| compound | symmetry | theory | result |
|---|---|---|---|
| Ba8CuSi16 | Pm | r2SCAN | shear modulus 18.3 GPa; tensile modulus 46.5 GPa; Poisson ratio (ν) 0.27; crystal density 3.71 g/cc; K 33.9 GPa; universal elastic anisotropy (AU) 0.85 |
| OS4Sr5 | I4 | r2SCAN+rVV10 | ratio of bulk to shear moduli (K/G) 1.50; longitudinal sound velocity vL 5.21 km/s; sound velocity vT (shear mode) 3.09 km/s; average elastic wave velocity vm 3.43 km/s; θ_Debye 347 K; lower limit of lattice thermal conductivity 0.74 W/m-K |
| strontium calcium silver nitride (Sr2CaAgN) | P4/mmm | r2SCAN+rVV10 | Sr 4d partial density of states at the Fermi level per eV per Sr atom 0.54; Ca 3d partial density of states at the Fermi level per eV per Ca atom 0.40; Ag 4d partial density of states at the Fermi level per eV per Ag atom 0.020; N 2p partial density of states at the Fermi level per eV per N atom 0.18 |
| Ag-Zn compound Ag5Zn | R32 | r2SCAN | reflectance at a wavelength of 450 nm 84 %; reflectance at a wavelength of 550 nm 91 %; reflectance at a wavelength of 633 nm 91 %; reflectance at a wavelength of 650 nm 91 % |
| La2NiIr | Amm2 | r2SCAN | compression modulus 75 GPa |
| CuC10N2H6I4Br2 | P-1 | r2SCAN+rVV10 | spin splitting between the valence band edges 0.21 eV; opposite-spin conduction band edge above the CBM 1.69 eV |
| rubidium gallium aluminum bromide (RbGaAl2Br8) | R-3 | r2SCAN+rVV10 | ⟨V_Bader⟩(Rb) 30.8 Å³; ⟨V_Bader⟩(Ga) 24.7 Å³; ⟨V_Bader⟩(Al) 5.3 Å³; ⟨V_Bader⟩(Br) 40.7 Å³ |
| Ba-Au-Ga compound Ba2Au5Ga3 | P-4m2 | r2SCAN | ⟨V_Bader⟩(Ba) 25.4 Å³; ⟨V_Bader⟩(Au) 24.9 Å³; ⟨V_Bader⟩(Ga) 19.2 Å³ |